orthorhombic CsGdBeTe3 (Cmcm) by r2SCAN meta-GGA -> ρ_calc 5.20 g/cm^3, formation energy with respect to competing phases 22 meV per atom, crystal binding energy relative to isolated atoms 3.78 eV/atom
monoclinic Zn2Ge2As3P (C2) by r2SCAN+rVV10 -> ρ_calc 5.11 g/cm^3, formation energy with respect to competing phases 3 meV per atom, crystal binding energy relative to isolated atoms 3.26 eV/atom
TiSe5 (Cmcm) by r2SCAN+D4 -> ρ_calc 4.98 g/cm^3, formation energy with respect to competing phases 5 meV per atom, density of states at the Fermi level 0.01 per eV per atom
CsCl-type YAu by r2SCAN+rVV10 -> ρ_calc 10.45 g/cm^3, formation energy with respect to competing phases 36 meV per atom, crystal binding energy relative to isolated atoms 4.98 eV/atom, density of states at the Fermi level 0.50 per eV per atom
tetragonal CdZn4Se5 (I-4m2) by r2SCAN+rVV10 -> ρ_calc 5.43 g/cm^3, formation energy with respect to competing phases 9 meV per atom, crystal binding energy relative to isolated atoms 2.96 eV/atom
tetragonal AgZn2AlTe4 (I-42m) by r2SCAN meta-GGA -> ρ_calc 5.44 g/cm^3, formation energy with respect to competing phases 5 meV per atom, crystal binding energy relative to isolated atoms 2.81 eV/atom
monoclinic Cu2SiSe3 (Cc) by r2SCAN meta-GGA -> ρ_calc 5.26 g/cm^3, formation energy with respect to competing phases 18 meV per atom, crystal binding energy relative to isolated atoms 3.70 eV/atom [lab value: density 5.237 g/cm³ (β, monoclinic, X-ray density)]
orthorhombic Ba3ThSe7 (Imm2) by r2SCAN+rVV10 -> ρ_calc 5.73 g/cm^3, formation energy with respect to competing phases -8 meV per atom, crystal binding energy relative to isolated atoms 4.82 eV/atom
Hf6Zr3N (Cmc21) by r2SCAN meta-GGA -> ρ_calc 10.84 g/cm^3, formation energy with respect to competing phases 21 meV per atom, crystal binding energy relative to isolated atoms 6.42 eV/atom, density of states at the Fermi level 0.64 per eV per atom
trigonal Ga2SeS (P-3m1) by r2SCAN+rVV10 -> ρ_calc 4.51 g/cm^3, formation energy with respect to competing phases 11 meV per atom, crystal binding energy relative to isolated atoms 3.67 eV/atom
monoclinic La2(CN2)3 (C2/m) by r2SCAN meta-GGA -> ρ_calc 4.00 g/cm^3, formation energy with respect to competing phases -335 meV per atom, crystal binding energy relative to isolated atoms 6.33 eV/atom
LuZnSn (P63mc) by r2SCAN meta-GGA -> ρ_calc 9.39 g/cm^3, formation energy with respect to competing phases 75 meV per atom, crystal binding energy relative to isolated atoms 3.49 eV/atom, density of states at the Fermi level 0.42 per eV per atom
orthorhombic CsAuSe (Cmcm) by rev-vdW-DF2 -> ρ_calc 6.33 g/cm^3, formation energy with respect to competing phases -31 meV per atom
HfSb (Cmcm) by vdW-DF3-opt2 -> ρ_calc 11.00 g/cm^3, formation energy with respect to competing phases -86 meV per atom, density of states at the Fermi level 0.59 per eV per atom
Sc3MgRh4 (Im-3m) by r2SCAN meta-GGA -> ρ_calc 7.39 g/cm^3, formation energy with respect to competing phases 2 meV per atom, crystal binding energy relative to isolated atoms 5.42 eV/atom, density of states at the Fermi level 0.30 per eV per atom
hexagonal Y5Sb3 (P6_3/mcm) by r2SCAN meta-GGA -> ρ_calc 6.08 g/cm^3, formation energy with respect to competing phases -17 meV per atom, crystal binding energy relative to isolated atoms 4.62 eV/atom, density of states at the Fermi level 0.61 per eV per atom